{"compound": "In6GaAs6Sb", "space_group": "R3m", "method": "PET-OMAD-S (machine-learned potential)", "lowest ω_opt(Γ) (< 0 if imaginary) [cm^-1]": 23.68}
{"compound": "rhombohedral bismuth indium chloride (BiInCl6)", "space_group": "R-3", "method": "BEEF-vdW", "lowest ω_opt(Γ) (< 0 if imaginary) [cm^-1]": 58.39}
{"compound": "rhombohedral SrBaPBr", "space_group": "R3m", "method": "N12", "lowest ω_opt(Γ) (< 0 if imaginary) [cm^-1]": 63.78}
{"compound": "Ti2W3O12", "space_group": "Pbcn", "method": "CHGNet 0.3.0 (machine-learned potential)", "lowest ω_opt(Γ) (< 0 if imaginary) [cm^-1]": 16.41}
{"compound": "AgCuIn", "space_group": "I4/mmm", "method": "PBEsol", "lowest ω_opt(Γ) (< 0 if imaginary) [cm^-1]": 61.92}
{"compound": "Mg2Sc2Co", "space_group": "I4/mmm", "method": "PET-OMat-S (machine-learned potential)", "lowest ω_opt(Γ) (< 0 if imaginary) [cm^-1]": 112.2}
{"compound": "orthorhombic W-Ti-Pt compound WTiPt2", "space_group": "Cmmm", "method": "SevenNet-l3i5 (machine-learned potential)", "lowest ω_opt(Γ) (< 0 if imaginary) [cm^-1]": 43.55}
{"compound": "monoclinic tin phosphide (Sn4P5)", "space_group": "C2/m", "method": "SevenNet-l3i5 (machine-learned potential)", "remark": "doubtful: it relaxed to a cell whose proportions differ from the given one's by over 8%", "lowest ω_opt(Γ) (< 0 if imaginary) [cm^-1]": -82.63}
{"compound": "cubic Ti-Fe-Co-In compound TiFeCoIn", "space_group": "F-43m", "method": "PBEsol", "lowest ω_opt(Γ) (< 0 if imaginary) [cm^-1]": 229.2}
{"compound": "trigonal Ni-Al compound NiAl5", "space_group": "P-3m1", "method": "EAM (force field)", "lowest ω_opt(Γ) (< 0 if imaginary) [cm^-1]": 61.78}
{"compound": "trigonal tungsten molybdenum niobium selenide (WMo2NbSe8)", "space_group": "P3m1", "method": "r²SCAN+D3(BJ)", "lowest ω_opt(Γ) (< 0 if imaginary) [cm^-1]": 16.15}
{"compound": "tetragonal cesium sodium bismuth selenide (CsNa2BiSe4)", "space_group": "I-42m", "method": "r²SCAN", "lowest ω_opt(Γ) (< 0 if imaginary) [cm^-1]": 33.65}
{"compound": "TlRhSe2", "space_group": "R-3m", "method": "r²SCAN", "lowest ω_opt(Γ) (< 0 if imaginary) [cm^-1]": 29.63}
{"compound": "MgCo2O3", "space_group": "Cmmm", "method": "PBEsol", "lowest ω_opt(Γ) (< 0 if imaginary) [cm^-1]": -147.9}
{"compound": "rhombohedral cadmium mercury zinc sulfide (Cd2HgZnS4)", "space_group": "R3m", "method": "MACE-MPA-0 (machine-learned potential)", "lowest ω_opt(Γ) (< 0 if imaginary) [cm^-1]": 27.13}
{"compound": "rhombohedral COSe", "space_group": "R3m", "system": "ε_biax = +4.5% in the (10-10) plane", "method": "LDA", "lowest ω_opt(Γ) (< 0 if imaginary) [cm^-1]": 89.19}
{"compound": "monoclinic Y4SSe5", "space_group": "C2/m", "method": "PET-OMAD-S (machine-learned potential)", "lowest ω_opt(Γ) (< 0 if imaginary) [cm^-1]": 53.04}
{"compound": "monoclinic silicon(IV) oxide", "space_group": "P21/c", "experiment": "SiO2 (amorphous): refractive index 1.45 (infrared); SiO2 (phase not stated): electronic permittivity 2.3 (square of refractive index)", "method": "PBEsol", "lowest ω_opt(Γ) (< 0 if imaginary) [cm^-1]": 10.32, "relative permittivity ε_r (electronic contribution, averaged over directions)": 2.126, "directionally averaged long-wavelength refractive index": 1.458}
{"compound": "tetragonal Mn-Ni-Co compound MnNi3Co", "space_group": "I4mm", "method": "SevenNet-l3i5 (machine-learned potential)", "lowest ω_opt(Γ) (< 0 if imaginary) [cm^-1]": 158.3}
{"compound": "V2Mn3Al", "space_group": "Cmmm", "method": "PET-OMat-S (machine-learned potential)", "lowest ω_opt(Γ) (< 0 if imaginary) [cm^-1]": 169.3}
{"compound": "rhombohedral Co-Cu-Al compound Co2CuAl4", "space_group": "R-3m", "method": "SevenNet-0 (machine-learned potential)", "lowest ω_opt(Γ) (< 0 if imaginary) [cm^-1]": 106.4}
{"compound": "ZrIrCuIn", "space_group": "F-43m", "method": "optPBE-vdW", "lowest ω_opt(Γ) (< 0 if imaginary) [cm^-1]": 86.17}
{"compound": "monoclinic lead tin magnesium sulfide (Pb3Sn2MgS6)", "space_group": "C2/m", "method": "PET-OMAD-S (machine-learned potential)", "lowest ω_opt(Γ) (< 0 if imaginary) [cm^-1]": 37.02}
{"compound": "monoclinic La6Sb3PSe2", "space_group": "C2/m", "method": "PBEsol", "lowest ω_opt(Γ) (< 0 if imaginary) [cm^-1]": 51.35}